DFT results

ordered Si₀.₅Ge₀.₅ (R3m, #160), (112̄0)-oriented surface, 13.9 Å film, hydrogen-capped by PBE => slab thickness between the outermost non-H nuclei 11.92 Å, closest contact distance among atoms other than hydrogen 2.363 Å
Si-I, (110)-oriented surface, 3.8 Å film, hydrogen-capped by PBEsol => slab thickness between the outermost non-H nuclei 1.891 Å, closest contact distance among atoms other than hydrogen 2.340 Å
alpha-Ge, (001)-oriented surface, 18.7 Å film, hydrogen-capped by PBE => slab thickness between the outermost non-H nuclei 17.11 Å, closest contact distance among atoms other than hydrogen 2.469 Å
ordered Sn₀.₅Ge₀.₅ (P3m1, #156), (112̄0)-oriented surface, 8.6 Å film, hydrogen-capped by PBEsol => slab thickness between the outermost non-H nuclei 6.891 Å, closest contact distance among atoms other than hydrogen 2.464 Å